Computed values

SrEuGe2N4 in I-4 by r2SCAN → formation enthalpy -0.71 eV/atom
Mg3Ag4Al in I4/mmm by r2SCAN → reflectance at 450 nm 77 %, reflectance at 550 nm 68 %, reflectance at 633 nm 58 %, reflectance at 650 nm 57 %
ScHfRu intermetallic in #38 by r2SCAN (remark: metallic, and in good metals electrons carry most of the heat) → bulk/shear modulus ratio 1.78, longitudinal sound velocity 4.71 km s⁻¹, S-wave velocity VS 2.67 km s⁻¹, vm 2.97 km s⁻¹, Debye temperature (ΘD) 333 K, glass limit of κ_lat 0.79 W m⁻¹ K⁻¹
Fr2AuOH in #11 by r2SCAN+rVV10 → average Bader volume per Fr atom 41.3 Å3, average Bader volume per Au atom 43.8 Å3, average Bader volume per O atom 19.4 Å3, average Bader volume per H atom 3.9 Å3
Hf8Zn2C3N3 in #164 by r2SCAN → average Bader volume per Hf atom 12.6 Å3, average Bader volume per Zn atom 22.6 Å3, average Bader volume per C atom 13.6 Å3, average Bader volume per N atom 12.3 Å3
HfMo2 intermetallic in #194 by r2SCAN → D(EF) with spin-orbit interaction 0.54 per eV per atom
BiFeO3 (bismuth iron oxide) in #6 by r2SCAN+U (remark: elastically unstable) → elastic stiffness constant C11 146 GPa, elastic stiffness constant C12 88.1 GPa, elastic stiffness constant C13 56.6 GPa, elastic stiffness constant C22 160 GPa, elastic stiffness constant C23 63.7 GPa, elastic stiffness constant C33 111 GPa
RbKHfTe3 (rubidium potassium hafnium telluride) in #11 by r2SCAN+rVV10 → average Bader volume per Rb atom 30.0 Å3, average Bader volume per K atom 22.2 Å3, average Bader volume per Hf atom 15.6 Å3, average Bader volume per Te atom 48.5 Å3
Na5Ca2Al(PO4)4 in Cc by r2SCAN → effective hole mass along a direction tilted 18° from the c axis 4.7 mₑ, hole effective mass at 18° from the a* axis 9.4 mₑ, hole effective mass along b 19 mₑ
YPaV2O8 (yttrium protactinium vanadium oxide) in #119 by r2SCAN+SOC → spin part of the magnetisation 0.14 T
1T-Li2NiO2 by r2SCAN+U → bulk modulus B 129 GPa
YPtAl3 intermetallic in #62 by r2SCAN → density of states at the Fermi level 0.35 per eV per atom
CsLi2AcBi2 intermetallic in #164 by r2SCAN+rVV10 → formation enthalpy -0.85 eV/atom
Sn6AsTe3Se2 in #12 by r2SCAN+rVV10 → avg. Bader charge (Sn) 0.76 e, avg. Bader charge (As) -0.85 e, avg. Bader charge (Te) -0.66 e, avg. Bader charge (Se) -0.87 e
Ca2MgAl2 intermetallic in #71 by r2SCAN → ε2^inter(0.5 eV) 74, ε2^inter(0.75 eV) 35, ε2^inter(1 eV) 24, ε2^inter(1.25 eV) 22, ε2^inter(1.5 eV) 23, ε2^inter(2 eV) 10
La4FeCl5 (lanthanum iron chloride) in #12 by r2SCAN+rVV10 → ρλ product along the least favorable axis 303 ×10⁻¹⁶ Ω m², transport spin polarisation 10 %